Calculated properties

When a (01-12)-oriented Ba3CdNb2O9 surface (P-3m1, no. 164) is calculated with r2SCAN (remark: may be polar), the surface energy is 1.25 J/m².
When a (001)-oriented In2BiP surface (I-42d, no. 122) is calculated with r2SCAN, the surface energy is 0.58 J/m².
When a (100)-oriented NaCl-type LaAs surface is calculated with r2SCAN, the adsorption energy of whole NH3 in r2SCAN is -0.72 eV.
When Pb15Zr16GeO48 (Imm2, no. 44) is calculated with HSE06, the calculated band gap is 3.65 eV.
We ran r2SCAN on a neutral N-site vacancy in TiMoN2 (Pnma, no. 62) (nitrogen chemical potential at its upper limit) and found that its formation energy is 1.75 eV.
When a (110)-oriented Y12Cu5In surface (Immm, no. 71) is calculated with PBEsol, the work function is 3.44 eV.
When Ca2Ni9Ga (Cmmm, no. 65) is calculated with r2SCAN, the calculated band gap is 0.00 eV.
When the (112) surface of ZrCuZn5 (P4/mmm) is calculated with RPBE, the adsorption energy of whole CO2 in RPBE is -0.43 eV.
We ran r2SCAN on a neutral Pt-site vacancy in L10 CoPt and found that its change of the net moment by a vacancy is 0.13 μB.
We ran r2SCAN on Sr3Sc(BO3)3 (R-3, no. 148) and found that its depth of the self-trapped hole's level is 2.27 eV and its hole self-trapping energy is 0.93 eV.
When Mg31ReC48 (Cm, no. 8) is calculated with r2SCAN, the bulk modulus is 119 GPa.
When Ni5Ga3 (Cmmm, no. 65) is calculated with r2SCAN, the formation energy is -0.36 eV per atom.
We ran HSE06 on Te2SO7 (Pmn21, no. 31) and found that its calculated band gap is 4.95 eV.
When Ba15SrSn8O32 (Cm) is calculated with r2SCANh, the magnetic moment is 0.00 μB per atom.
When ZrCoBi (F-43m, no. 216) is calculated with r2SCAN+rVV10, the formation energy is -0.44 eV per atom.
We ran HSE06 on Sr8MgMn3Ge8O4S24 (I-4) and found that its calculated band gap is 3.44 eV.
We ran r2SCAN+rVV10 on the (20-21) surface of CaAl5 (P6/mmm) and found that its surface energy is 0.96 J/m².
When Fe-langasite Sr3Fe3NbSi2O14 is calculated with HSE06, the calculated least direct gap is 4.34 eV, the density is 4.32 g/cm³ and the energy above competing phases is 2 meV/atom.
We ran r2SCAN on ErNiAs (P63/mmc) and found that its volume is 17.5 Å³ per atom.
We ran r2SCAN on La2MoO5 (P4/m, no. 83) and found that its density is 6.19 g/cm³, its energy above competing phases is -4 meV/atom and its cohesive energy is 6.65 eV/atom.
We ran r2SCAN on In2IrO6 (P321) and found that its calculated least direct gap is 0.78 eV.
We ran r2SCAN on In2HfO5 (Cmcm, no. 63) and found that its formation energy is -2.51 eV per atom.
When Ru5Ir3 (Pmm2, no. 25) is calculated with r2SCAN, the shear modulus is 185 GPa and the Young's modulus is 473 GPa.
When a (100)-oriented η6-Cu5Sn4 surface (C2, no. 5) is calculated with r2SCAN, the surface energy is 0.79 J/m².
When MgNi47Cu16 (I4/mmm, no. 139) is calculated with r2SCAN, the density is 9.16 g/cm³, the energy above competing phases is 62 meV/atom, the cohesive energy is 4.36 eV/atom and the states at Fermi level is 0.80 per eV per atom.
We ran r2SCAN on Na2UTiO6 (R3, no. 146) and found that its calculated band gap is 2.46 eV.
We ran r2SCAN+rVV10 on Ga8BiSb7 (F-43m) and found that its formation energy is -0.18 eV per atom.
In the lab, Ba(IO3)2 (C2/c) shows a formation enthalpy of -997.5 kJ/mol (298 K). When Ba(IO3)2 (C2/c, no. 15) is calculated with HSE06, the formation energy is -1.00 eV per atom.
We ran r2SCAN+rVV10 on the (010) surface of Tl2CdBr2Cl2 (Ama2) and found that its ionization energy is 6.27 eV.
When LaPdCu (P-62m, no. 189) is calculated with r2SCAN, the density is 8.19 g/cm³, the energy above competing phases is 55 meV/atom, the cohesive energy is 4.50 eV/atom and the states at Fermi level is 0.49 per eV per atom.
When CaMg7Cd24Te32 (Fmm2, no. 42) is calculated with HSEsol, the calculated band gap is 1.83 eV.
We ran r2SCAN+rVV10 on ScIn2 (Cmmm) and found that its formation energy is -0.49 eV per atom.